Calculated properties

a fit to the RPA's screening (on r2SCAN's bands) predicts that orthorhombic KAuS in Cmcm has an inverse range of the screening of 1.19 Å⁻¹.

PBE, from the optical spectrum gives KZnAl3Ge in Cmcm (wavelength: 633, thickness: 10) a plasma energy of the free electrons of 4.55 eV.

HSE06 predicts that tetragonal RbSr2Nb3O10 in P4/mmm has a calculated band gap of 2.99 eV.

r2SCAN+rVV10 predicts that monoclinic BaPoO3 in P21/m has a density of 6.96 g/cm³, an energy above competing phases of 50 meV/atom and a cohesive energy of 4.63 eV/atom.